Calculated properties

We ran r2SCAN meta-GGA on Mg₃Y₂In₃ [P6̄m2] (remark: doubtful: it includes the strain energy of another functional's geometry) and found that its formation energy is -0.1 eV per atom.